compound & system & functional & remark & proportion of sites with equilibrium charge state +1 [%] \\
\hline
hydrogen-occupied oxygen vacancy (one H) in a-In-Ga-Zn-O, metal atomic ratio In:Ga:Zn = 3:1:1 & 21 sampled sites that can trap electrons, Fermi level at the conduction band minimum & r²SCAN & a learned potential made the glass; not checked against measurements & 100 \\